First-principles data

P21/c Hf0.5Zr0.5O2 with 3.12% of the cations replaced by Ca, charge-balanced by O vacancies at 1.56% site concentration, polar-phase (111) in-plane lattice, ε_∥ = +2%, this phase in its lowest-energy epitaxial orientation, single quasirandom Zr16Hf15CaO63 supercell
functional: HSE06 on r2SCAN+rVV10 geometries
remark: not checked against measurements
calculated E_g (counting any defect levels): 5.14 eV

wurtzite GaN doped with 16.7% Lu on the cation sites, stress-free, Ga40Lu8N48 SQS supercell, one configuration
functional: HSE06
remark: this method missed its lab check
calculated E_g (counting any defect levels): 3.19 eV

2D GeSe (monolayer, SnS prototype), +2% zigzag strain, transverse lattice parameter fixed, optimized from a polar starting geometry
functional: PBEsol
remark: not checked against measurements
calculated E_g: 0.97 eV

Ruddlesden-Popper Sr4Ti3O10 with 2 Al for Ti and 1 O vacancy in 2 formula units, lowest arrangement found, stress-free, space group Amm2
functional: DD-PBE0 on r2SCAN+rVV10 geometries
remark: not checked against measurements
calculated E_g: 3.32 eV

layered hexagonal AlN doped with 33.3 cat% Dy, held flat, stress-free, Al32Dy16N48 SQS supercell, one configuration
functional: HSE06 on r2SCAN+rVV10 geometries
remark: this method missed its lab check; 4f levels left out
calculated E_g (counting any defect levels): 2.39 eV

polar orthorhombic (Pca21) ZrO2 with Sc on 3.12% of the cation sites and Ta on 3.12% of the cation sites, stress-free, one quasi-random Zr30ScTaO64 cell, uniform polarization reversal with oxygen crossing the cation planes, through Pbcm
functional: HSE06 on r2SCAN+rVV10 geometries
calculated E_g (at the transition state): 5.29 eV

polar orthorhombic (Pca21) ZrO2 with Ti on 6.25% of the cation sites, polar-phase (111) in-plane lattice, ε_∥ = +2%, this phase in its lowest-energy epitaxial orientation, single quasirandom Zr30Ti2O64 supercell
functional: LDA
remark: not checked against measurements
calculated E_g (counting any defect levels): 3.01 eV

monoclinic (P21/c) ZrO2, clamped to the polar phase's (001) plane at 0% biaxial strain, in its own lowest orientation
functional: HSE06 on r2SCAN+rVV10 geometries
remark: not checked against measurements
calculated E_g: 5.32 eV

wurtzite AlN doped with 50% Ga on the cation sites, unstressed, one Al24Ga24N48 SQS, +P to −P along the lowest unconstrained path located, 48 f.u. switched
functional: HSE06 on r2SCAN+rVV10 geometries
calculated E_g (at the transition state): 4.04 eV

3-layer WSe2 slab with the stacking sequence AbA-CaC-AbA, stacking listed bottom to top, anions in uppercase
functional: rev-vdW-DF2 with spin-orbit coupling
remark: not checked against measurements
calculated E_g: 0.98 eV

rutile-phase TiO2, (111) thin film, in-plane strain 25% of that for lattice matching to MoO2, film space group C2/c
functional: HSE06 on r2SCAN+rVV10 geometries
remark: not checked against measurements
calculated E_g: 3.43 eV

rutile-type TiO2 with 1 Al and 1 P substituted on the Ti sublattice per 16-formula-unit cell, energetically preferred among sampled configurations, mechanically free, P1 structure
functional: LDA
remark: not checked against measurements; the rutile cell can't hold a distortion that may lower it
calculated E_g: 1.94 eV

Ti-doped t-ZrO2 (P42/nmc, 18.8% Ti on cation sites), stress-free, Zr26Ti6O64 SQS supercell, one configuration
functional: HSE06
remark: not checked against measurements; the tetragonal cell is distorted, and is tetragonal only on average
calculated E_g (counting any defect levels): 4.92 eV

rutile (110) TiO2/SnO2 SL, 1/3 cation-layer stacking, stress-free, Pm symmetry
functional: DD-PBE0 on r2SCAN+rVV10 geometries
remark: not checked against measurements
calculated E_g: 3.55 eV

iron-doped Hf0.5Zr0.5O2, antipolar orthorhombic phase (Pbca), 6.25% of cation sites doped, 1.56% of oxygen sites vacant as compensation, stress-free, Hf15Zr15Fe2O63 SQS supercell, one configuration
functional: HSE06 on r2SCAN+rVV10 geometries
remark: not checked against measurements
calculated E_g (counting any defect levels): 3.75 eV

Bi-substituted polar orthorhombic Hf0.5Zr0.5O2 with Bi on 18.8% of cation sites and 4.69% of the O sites vacant to compensate it, fully relaxed, one Hf13Zr13Bi6O61 SQS, uniform shift-across (SA) switching path through Pbcm, O passing through the cation planes
functional: HSE06 on r2SCAN+rVV10 geometries
calculated E_g (at the transition state): 3.20 eV